Calculated properties

formula & space group & system & method & remark & result \\
\hline
H$_2$Cd$_2$O$_2$BrCl & #156 & sulfur substituting for bromine (S$_{Br}$), 25% S substitution & PBE+D3(BJ) & doubtful & total spin moment per cell 1 μ_B; largest local magnetic moment (spin contribution) 0.387 μ_B \\
ordered GaSe$_{0.5}$S$_{0.5}$ & #187 & chlorine substituting for sulfur (Cl$_{S}$), 1 in every 8 substituted & rSCAN & doubtful: the moment doesn't fit the electron count, so bands are partly filled on this k-mesh & total spin moment per cell 0.778 μ_B; largest local magnetic moment (spin contribution) 0.045 μ_B \\
ordered In$_{0.5}$Al$_{0.5}$P & #115 & lead substituting for indium (Pb$_{In}$), 1 in every 8 substituted & r2SCAN+rVV10 & - & total spin moment per cell 0.926 μ_B; largest local magnetic moment (spin contribution) 0.094 μ_B \\
InGaAlN$_3$ & #8 & zinc substituting for indium (Zn$_{In}$) (site 2 of 2), 1 in every 4 substituted & DFT-LDA & doubtful & total spin moment per cell 0.000 μ_B; largest local magnetic moment (spin contribution) 0.000 μ_B \\
CsHClF & #46 & sulfur substituting for chlorine (S$_{Cl}$), 1 in every 8 substituted & DFT (PBEsol) & - & total spin moment per cell 1 μ_B \\
beta-gallium selenide & #194 & cadmium substituting for gallium (Cd$_{Ga}$), 1 in every 16 substituted & hybrid DFT (HSE06) & doubtful & total spin moment per cell 0.500 μ_B; largest local magnetic moment (spin contribution) 0.078 μ_B \\
ordered Sc$_{0.25}$Ga$_{0.25}$Al$_{0.5}$N & #6 & oxygen substituting for nitrogen (O$_{N}$) (next to 1 Al, 2 Ga and 1 Sc), biaxial ε$_∥$ = +1.6% in (001) ∥ {10-10}_hex of the parent lattice, 25% O-doped & DFT (r2SCAN) & - & total spin moment per cell 0.932 μ_B; largest local magnetic moment (spin contribution) 0.163 μ_B \\
LiC & Immm & Ga substituting for C, 1 in 16 & DFT (PBEsol) & - & total spin moment per cell 1 μ_B; largest local magnetic moment (spin contribution) 0.264 μ_B \\